Calculated properties

[r²SCAN] GaTi4N2 (Cmcm), Co interstitial (Co_i): binding energy E_b of one inserted Co atom = -2.90 eV, excess volume of the cell with one added Co atom over the pristine cell = 13.0 Å^3, change in the cell's net magnetic moment due to a single cobalt interstitial = 0.00 μB
[r2SCAN+rVV10] ordered InAs0.75P0.25 (Pmm2), Co interstitial (Co_i) (remark: may include the filling of a band): binding energy E_b of one inserted Co atom = -2.40 eV
[r2SCAN+rVV10] ordered Hg0.25Cd0.75Te (I-42m), Co interstitial (Co_i) (remark: may include the filling of a band): binding energy E_b of one inserted Co atom = -2.57 eV
[r²SCAN] Sr3W2O9 (C2/c), interstitial Co: binding energy E_b of one inserted Co atom = -3.14 eV, excess volume of the cell with one added Co atom over the pristine cell = 14.5 Å^3, change in the cell's net magnetic moment due to a single cobalt interstitial = 1.01 μB
[GGA-PBEsol] V3SiC2 (P6_3/mmc), Co interstitial (Co_i): binding energy E_b of one inserted Co atom = -0.73 eV, excess volume of the cell with one added Co atom over the pristine cell = 10.2 Å^3, change in the cell's net magnetic moment due to a single cobalt interstitial = 0.00 μB
[r²SCAN] Zr4C3N (R-3m), interstitial Co: binding energy E_b of one inserted Co atom = -4.99 eV, excess volume of the cell with one added Co atom over the pristine cell = 14.0 Å^3, change in the cell's net magnetic moment due to a single cobalt interstitial = 0.00 μB
[r²SCAN] RuYO3 (Pnma), Co interstitial (Co_i): binding energy E_b of one inserted Co atom = -3.18 eV, excess volume of the cell with one added Co atom over the pristine cell = 9.6 Å^3, change in the cell's net magnetic moment due to a single cobalt interstitial = 3 μB
[r²SCAN] hexagonal strontium monoaluminate (P6_3), Co interstitial (Co_i): binding energy E_b of one inserted Co atom = -4.14 eV, excess volume of the cell with one added Co atom over the pristine cell = 2.2 Å^3, change in the cell's net magnetic moment due to a single cobalt interstitial = 1 μB
[r2SCAN+rVV10] ordered In0.875Al0.125P (F-43m), Co interstitial (Co_i): binding energy E_b of one inserted Co atom = -2.27 eV, excess volume of the cell with one added Co atom over the pristine cell = 5.0 Å^3, change in the cell's net magnetic moment due to a single cobalt interstitial = 1 μB
[r²SCAN] ordered Ge0.5Si0.5S2 (I-4), Co interstitial (Co_i): binding energy E_b of one inserted Co atom = -1.49 eV, excess volume of the cell with one added Co atom over the pristine cell = -8.4 Å^3, change in the cell's net magnetic moment due to a single cobalt interstitial = 1 μB
[r2SCAN+rVV10] CdNa2Ge2Se6 (Cc), Co interstitial (Co_i): binding energy E_b of one inserted Co atom = -1.53 eV, excess volume of the cell with one added Co atom over the pristine cell = 7.9 Å^3, change in the cell's net magnetic moment due to a single cobalt interstitial = 1 μB
[r²SCAN] Zr6As2O (C2/m), Co interstitial (Co_i): binding energy E_b of one inserted Co atom = -1.12 eV, excess volume of the cell with one added Co atom over the pristine cell = 14.6 Å^3, change in the cell's net magnetic moment due to a single cobalt interstitial = 0.00 μB
[r²SCAN] Ti5Si2Sb (I4/mcm), Co interstitial (Co_i): binding energy E_b of one inserted Co atom = -0.98 eV, excess volume of the cell with one added Co atom over the pristine cell = 11.3 Å^3, change in the cell's net magnetic moment due to a single cobalt interstitial = 0.00 μB